Computed values

Ag2ZrF6 (P42/mnm) by HSE06 hybrid DFT => theoretical band gap 4.4 eV
Ti5In2Sn (I4/mmm) by r2SCAN meta-GGA => formation enthalpy -0.3 eV per atom
MnCr2F8 (I-42m) by r²SCAN+U => electron density-of-states effective mass 4.4 m₀, effective conduction band density of states (300 K) 2.3e+20 cm⁻³, separation between the lowest conduction band and the next one of the same spin 0.32 eV, spin splitting between the conduction band edges 1.28 eV, effective mass of holes 7.8 m₀, density of states effective mass of holes 9.5 m₀
LiYb2OsO6 (P21/c) by r²SCAN shifted to the HSE06 gap => principal refractive index at 589 nm (7° from a) 2.39, refractive index (589 nm, nearly ⊥ ab plane) 2.77, n (E ∥ b, λ = 589 nm) 3.51